Simulation summary

Crystal & Symmetry & Case & Method & Remark & e²qQ/h for ⁶⁹Ga [MHz] & Spin density integrated over the atom's Voronoi cell [electrons] \\
\hline
wurtzite GaN & P63mc & B on Ga's site next to Fe on Ga's site, charge +1, spin 3, about C1 symmetry, nucleus: Ga with 4 N at 1.93 to 1.94 Å, 4.49 Å from the atom with the most spin & PBEsol on HSE06 geometries & a state with opposed spins is lower; not HSE06's ground state & 10.9 & -0.001 \\